{"compound": "AgLaSrTe3", "space_group": "#62", "method": "r²SCAN+rVV10", "shear modulus [GPa]": 19, "Young's modulus [GPa]": 48}
{"compound": "filled skutterudite Fe4EuP12", "method": "DFT-r2SCAN", "shear modulus [GPa]": 132, "Young's modulus [GPa]": 308}
{"compound": "SrAlSn", "space_group": "P-6m2", "method": "DFT-r2SCAN", "shear modulus [GPa]": 29, "Young's modulus [GPa]": 71}
{"compound": "LaPr4Ga", "space_group": "P-3m1", "method": "DFT-PBEsol", "shear modulus [GPa]": 17, "Young's modulus [GPa]": 43}
{"compound": "SnAl4K2Te8", "space_group": "#5", "method": "DFT-r2SCAN", "shear modulus [GPa]": 13, "Young's modulus [GPa]": 31}
{"compound": "Fe5AlSi4", "space_group": "P4/mmm", "method": "DFT-r2SCAN", "shear modulus [GPa]": 158, "Young's modulus [GPa]": 393}
{"compound": "AuRbO2", "space_group": "#47", "method": "DFT-r2SCAN", "shear modulus [GPa]": 25, "Young's modulus [GPa]": 66}
{"compound": "GaSc3C", "space_group": "#221", "method": "DFT-r2SCAN", "shear modulus [GPa]": 94, "Young's modulus [GPa]": 218}
{"compound": "La3Mg2TaO9", "space_group": "P21/c", "method": "DFT-r2SCAN", "shear modulus [GPa]": 82, "Young's modulus [GPa]": 206}
{"compound": "NbCo2La3O9", "space_group": "#14", "method": "r²SCAN+U", "shear modulus [GPa]": 64, "Young's modulus [GPa]": 168}
{"compound": "Pd2RbP2", "space_group": "#15", "method": "DFT-r2SCAN", "shear modulus [GPa]": 14, "Young's modulus [GPa]": 39}
{"compound": "W2PbBaO8", "space_group": "#82", "method": "r²SCAN+rVV10", "shear modulus [GPa]": 24, "Young's modulus [GPa]": 66}
{"compound": "SiBCP", "space_group": "R3m", "method": "DFT-r2SCAN", "shear modulus [GPa]": 175, "Young's modulus [GPa]": 401}
{"compound": "CoWB", "space_group": "#62", "method": "DFT-PBEsol", "shear modulus [GPa]": 210, "Young's modulus [GPa]": 527}
{"compound": "B1 GaN", "method": "DFT-r2SCAN", "shear modulus [GPa]": 163, "Young's modulus [GPa]": 400, "experiment": "GaN (P63mc): shear modulus 118 GPa; GaN (hexagonal, P63mc): Young's modulus 305 GPa (Voigt average of measured single-crystal stiffnesses)"}
{"compound": "GeO2", "space_group": "#141", "method": "DFT-PBEsol", "shear modulus [GPa]": 90, "Young's modulus [GPa]": 232, "experiment": "GeO2 (amorphous, glass): Young's modulus 43.3 GPa; GeO2 (amorphous, vitreous): shear modulus 18.9 GPa (77 K)"}
{"compound": "Ruddlesden–Popper Ti2Sr3O7", "method": "DFT-r2SCAN", "shear modulus [GPa]": 93, "Young's modulus [GPa]": 232}
{"compound": "Ga2RuLi4", "space_group": "#166", "method": "DFT-r2SCAN", "shear modulus [GPa]": 31, "Young's modulus [GPa]": 76}
{"compound": "Bi2Y2O7", "space_group": "#4", "method": "DFT-r2SCAN", "shear modulus [GPa]": 51, "Young's modulus [GPa]": 132}
{"compound": "LaSn6Ru3IrTe6", "space_group": "R3", "method": "DFT-r2SCAN", "shear modulus [GPa]": 51, "Young's modulus [GPa]": 127}
{"compound": "Tm10Ca5H4O10F16", "space_group": "#164", "method": "DFT-r2SCAN", "shear modulus [GPa]": 57, "Young's modulus [GPa]": 145}
{"compound": "CuBaGe", "space_group": "#194", "method": "DFT-PBEsol", "shear modulus [GPa]": 21, "Young's modulus [GPa]": 56}
{"compound": "CaC2-type BaO2", "method": "DFT-r2SCAN", "shear modulus [GPa]": 40, "Young's modulus [GPa]": 102}
{"compound": "LiAlW2Si3N8", "space_group": "Cm", "method": "DFT-r2SCAN", "shear modulus [GPa]": 91, "Young's modulus [GPa]": 228}
{"compound": "La4Ca3Si4S5", "space_group": "#166", "method": "DFT-r2SCAN", "shear modulus [GPa]": 40, "Young's modulus [GPa]": 100}
{"compound": "Cs3Ge", "space_group": "#1", "method": "DFT-r2SCAN", "shear modulus [GPa]": 1, "Young's modulus [GPa]": 2}
{"compound": "TmZr2Pt2AgSn3", "space_group": "P3m1", "method": "r²SCAN+rVV10", "shear modulus [GPa]": 62, "Young's modulus [GPa]": 159}
{"compound": "AuGdO3", "space_group": "#62", "method": "DFT-r2SCAN", "shear modulus [GPa]": 28, "Young's modulus [GPa]": 75}
{"compound": "Au4Ta3Sc3", "space_group": "#123", "method": "DFT-PBEsol", "shear modulus [GPa]": 48, "Young's modulus [GPa]": 129}
{"compound": "NaPdAl4As2", "space_group": "R-3m", "method": "DFT-PBEsol", "shear modulus [GPa]": 33, "Young's modulus [GPa]": 82}
{"compound": "Ni3GaTe2", "space_group": "P63/mmc", "method": "DFT-r2SCAN", "shear modulus [GPa]": 22, "Young's modulus [GPa]": 58}
{"compound": "VTl3O4", "space_group": "#173", "method": "DFT-r2SCAN", "shear modulus [GPa]": 8, "Young's modulus [GPa]": 18}